amorphous ternary oxide containing indium and zinc in a mole ratio of 2 to 1, In atom (bonded to 5 O at 2.04 to 2.29 Å), defect-free quenched configuration #8; r2SCAN with semicore states (remark: such values missed their lab check, which had only other elements; a learned potential made the glass); ¹¹⁵In NMR quadrupolar coupling parameter C_Q: -331 MHz